First-principles data

crystal & symmetry & system & functional & result \\
\hline
TiSi2C3 & P3m1, #156 & (11-20) face, 9.4 Å film & DFT-r2SCAN & average nearest-neighbour interatomic distance 1.867 Å; slab thickness d between the centres of the outermost atoms 8.239 Å; separation of the closest pair of atoms 1.792 Å \\
Sn2V & I4/mcm, #140 & (101) face, 8.3 Å film & DFT-r2SCAN & average nearest-neighbour interatomic distance 2.614 Å; slab thickness d between the centres of the outermost atoms 6.926 Å; separation of the closest pair of atoms 2.408 Å \\
CuYCaTe3 & P21/m, #11 & (010) face, 8.4 Å film & DFT-HSE06 & average nearest-neighbour interatomic distance 2.768 Å; slab thickness d between the centres of the outermost atoms 7.993 Å; separation of the closest pair of atoms 2.522 Å \\
MgAg3 & P63/mmc & (0001) surface, 7.1 Å film & DFT-r2SCAN & average nearest-neighbour interatomic distance 2.899 Å; slab thickness d between the centres of the outermost atoms 4.884 Å; separation of the closest pair of atoms 2.895 Å \\
MgZnO2 & P4/nmm & (100) surface, 6.0 Å film & DFT-HSE06 & average nearest-neighbour interatomic distance 1.995 Å; slab thickness d between the centres of the outermost atoms 4.483 Å; separation of the closest pair of atoms 1.966 Å \\
AlTiZrSc & P4/nmm, #129 & (100) face, 8.3 Å film & DFT-r2SCAN & average nearest-neighbour interatomic distance 2.853 Å; slab thickness d between the centres of the outermost atoms 6.779 Å; separation of the closest pair of atoms 2.714 Å \\
CuScB & Cmcm, #63 & (100) face, 3.4 Å film & DFT-r2SCAN & average nearest-neighbour interatomic distance 2.138 Å; slab thickness d between the centres of the outermost atoms 2.807 Å; separation of the closest pair of atoms 1.728 Å \\
Cu5Sb & - & thin film exposing the (010) face, about 8 Å thick, with Pb for the outermost Sb & DFT-PBEsol & average nearest-neighbour interatomic distance 2.500 Å; thickness between the outermost atoms 6.793 Å; distance from a substituted site to the nearest host atom in the film 2.720 Å \\
Pd3K2Se4 & Fmmm, #69 & (110) face, 5.5 Å film & DFT-r2SCAN & average nearest-neighbour interatomic distance 2.625 Å; slab thickness d between the centres of the outermost atoms 4.846 Å; separation of the closest pair of atoms 2.368 Å \\
dichromium boride (Cr2B) & - & thin film exposing the (010) face, about 7 Å thick, with Mo for the outermost Cr & DFT-PBEsol & average nearest-neighbour interatomic distance 2.071 Å; thickness between the outermost atoms 6.717 Å; distance from a substituted site to the nearest host atom in the film 2.251 Å \\
Ag3Sn & I4/mmm & (100) surface, 6.3 Å film & DFT-r2SCAN & average nearest-neighbour interatomic distance 2.894 Å; slab thickness d between the centres of the outermost atoms 4.599 Å; separation of the closest pair of atoms 2.862 Å \\
SrCa3Zn2 & P4mm & (110) surface, 7.9 Å film & DFT-r2SCAN & average nearest-neighbour interatomic distance 3.129 Å; slab thickness d between the centres of the outermost atoms 5.782 Å; separation of the closest pair of atoms 3.029 Å \\